* YbReSi2O7 [C2]: r2SCAN conduction-band effective mass along b 7.5 m_e, effective mass of electrons along the crystallographic a axis 13 m_e
* CaCo2Si [R-3m]: r2SCAN ε_1 at 633 nm 0.22, optical dielectric constant (imaginary part, 633 nm) 15
* intermetallic YCo2Ga2 [P4/nmm]: r2SCAN interband imaginary permittivity ε″ at 3 eV 9.6, interband imaginary permittivity ε″ at 5 eV 6.2
* intermetallic V5Cr4Al [P4/mmm]: r2SCAN density of states at the Fermi level 0.84 per eV per atom